First-principles data

Q: What does hybrid DFT (HSE06) give for Y4CoRhPd intermetallic (space group P2/m)?
A: The volume is 22.3 Å³ per atom.